DFT results

Se3Zr in No. 11 was studied in vdW-DF2, where its E_f equals -1.03 eV per atom. defect chalcopyrite Ga2S4Zn was studied in BEEF-vdW, where its E_f equals -0.76 eV per atom. Experiment gives STl (I4/mcm) a formation enthalpy of -52.72 kJ/mol (298 K). tetragonal STl in No. 140 was studied in revPBE+D3, where its E_f equals -0.27 eV per atom. Measurements on I3Sb (R-3) find a formation enthalpy of -100 kJ/mol (298 K). Within r²SCANh, rhombohedral I3Sb is found to have an E_f of -0.39 eV per atom. In the lab, CuTe (Pmmn) shows a formation enthalpy of -6 kcal/mol, or -0.13 eV/atom (298 K). Within SCAN, orthorhombic CuTe is found to have an E_f of -0.10 eV per atom. IrSe2 in No. 62 was studied in GGA-PBEsol, where its E_f equals -0.36 eV per atom. In the lab, FeTe2 (Pnnm) shows a formation enthalpy of -17.3 kcal/mol (ε, 298 K). frohbergite (FeTe2) was studied in LAK, where its E_f equals 0.01 eV per atom. Cs2HgS8Sn3 in No. 19 was studied in PBE0, where its E_f equals -0.71 eV per atom.